DFT results

anatase TiO2 with 2 Al for Ti and 2 Sb for Ti in 8 formula units (lowest arrangement found, stress-free, space group C2/m, the ideal anatase cell's axes a ≤ b) was studied in LDA (remark: the same calculation in PBEsol on the r2SCAN+rVV10 structure missed its lab check), where its ε_∞ along a equals 5.21, its clamped-ion permittivity along the b axis equals 5.10 and its high-frequency dielectric constant along c equals 4.86.